r2SCAN+rVV10 on rescaled rev-vdW-DF2 geometries gives substitutional Nb at the Co site 0.9 Å below the Co/Si-terminated CoSi(100) surface (remark: the same calculation in rev-vdW-DF2 missed its lab check on pure metals; the slab may have a lower magnetic state) an energy of segregation from the corresponding site 4.3 Å deep to this site (negative if favorable) of -2.05 eV.

RPBE on r2SCAN geometries gives Re replacing Ti at the peak of the γ-surface path for a 1/3[-12-10] displacement on (10-10) in Ti [P63/mmc, No. 194] (remark: not checked against measurements; a lower structure may be missing) an E_seg at the site nearest the fault plane, negative for binding of -0.380 eV and a ΔE_seg (most favorable site near the fault, negative = segregation favored) of -0.555 eV.

rev-vdW-DF2 gives the Al-terminated NiAl(100) slab with one Ru atom substituted for Al in its uppermost atomic plane (remark: this method missed its lab check on pure metals) an energy of segregation from the corresponding site 5.7 Å deep to this site (negative if favorable) of -1.19 eV.

BEEF-vdW on rescaled rev-vdW-DF2 geometries gives the Sc_Si defect 0.6 Å beneath the Ni-terminated (100) surface of δ-Ni2Si (unit cell with b < a < c) (remark: the same calculation in rev-vdW-DF2 missed its lab check on pure metals) an energy of segregation from the corresponding site 3.5 Å deep to this site (negative if favorable) of -0.17 eV.